First-principles data

Calculations on the reaction In-O + H2S → In-SH + H-O of one molecule with one In-O bond in In2O3 (amorphous) (activated complex, typical 2.1 Å In–O bond, attacked In bonded to 5 O, the O that leaves bonded to 4 In at 99°, 106° and 126° to the bond) with r2SCAN+rVV10 (remark: a learned potential made the glass; other bonds change too) yield an imaginary frequency (rest of the glass fixed) of 539 cm⁻¹, an In–O distance (attacked atom to leaving atom) of 2.32 Å, an In(attacked)–S(molecule) distance of 2.83 Å, a distance of the transferred hydrogen atom from the molecule's sulfur atom of 1.41 Å and a distance between the leaving O and the transferred H of 1.64 Å. Calculations on the aqueous cleavage of the Si-C bond of SiF3-CH=CH2 (a cluster model of a low-k film, as made or after a plasma) by HF (3 additional explicit H₂O, etchant at 1 mol L⁻¹, associative reaction path) with ωB97M-V/SMD//B3LYP-D4 (remark: this method missed its lab check) yield a largest free energy barrier at 25 °C measured from the reactants or any preceding minimum of 106.6 kJ mol⁻¹, a log10 of the Eyring rate constant per bond (s⁻¹) at 25 °C and 1 M etchant of -5.9 and a log10 of the bimolecular Eyring rate constant per bond (L mol⁻¹ s⁻¹, 25 °C, dilute limit) of -5.9.